Task: estimate the DFT-HSE06 result for N_O near the a-SiO₂/a-InGaZnO₄ interface (2.5 Å from interface 1 in a-InGaZnO₄, coordinated by 1 Ga, 1 In and 1 Zn) (remark: one site in one model; a metastable level; a nearby site is lower; a lower state of another sort isn't counted; includes a wider rearrangement of the stack; not converged with the cell's size; this method missed its lab check; includes rebonding).
Answer: vertical level above valence band of amorphous InGaZnO4 (charge +2 to +3) -0.02 eV, relaxation energy after the vertical transition (charge +2 to +3) 1.33 eV and mass-weighted displacement ΔQ between the charge states (+3/+2) 23.9 amu^½ Å